First-principles data

monoclinic MgVP₂O₆N (space group C2)
functional: r²SCAN+U
formation energy: -2.42 eV per atom

tetragonal MoSiO₅ (space group P4/mnc)
functional: r²SCAN+rVV10
formation energy: -2.46 eV per atom

BaMn3S4 (space group P2/c)
functional: HSE06 hybrid DFT
formation energy: -1.44 eV per atom

orthorhombic barium iridium telluride (BaIrTe₃) (space group Cmcm)
functional: r2SCAN meta-GGA
formation energy: -0.81 eV per atom

cubic manganese tin boride (Mn₂₂SnB₆) (space group Fm3̄m)
functional: r2SCAN meta-GGA
formation energy: -0.14 eV per atom

monoclinic lanthanum vanadium fluoride (LaVF₇) (space group P2₁/c)
functional: r²SCAN+U+rVV10
formation energy: -3.65 eV per atom

monoclinic SrAlO(AsO₄) (space group C2/c)
functional: r²SCAN+rVV10
formation energy: -2.61 eV per atom

monoclinic barium cobalt telluride (BaCoTe₃) (space group P2₁/c)
functional: r2SCAN meta-GGA
formation energy: -0.87 eV per atom

triclinic zinc gallium hafnium sulfide (ZnGa₂HfS₆) (space group P1)
functional: r²SCAN+rVV10
formation energy: -1.14 eV per atom

monoclinic yttrium cobalt titanium nitride (Y₂CoTi₂N₅) (space group C2/c)
functional: r2SCAN meta-GGA
formation energy: -1.55 eV per atom

ScAg3Sb2 (space group Amm2)
functional: r²SCAN+rVV10
formation energy: -0.35 eV per atom

Bi2ZrSnS6 (space group P21/m)
functional: r²SCAN+rVV10
formation energy: -0.81 eV per atom

trigonal SrYMgZr₂N₅ (space group P3m1)
functional: r2SCAN meta-GGA
formation energy: -1.59 eV per atom

trigonal silver zinc indium selenide (AgZn₂InSe₄) (space group P3m1)
functional: r²SCAN+rVV10
formation energy: -0.63 eV per atom

monoclinic silver chromium fluoride (AgCrF₇) (space group P2₁/c)
functional: r²SCAN+U+rVV10
formation energy: -1.96 eV per atom

monoclinic scandium molybdenum oxide (Sc₂MoO₆) (space group P2/c)
functional: r2SCAN meta-GGA
formation energy: -3.08 eV per atom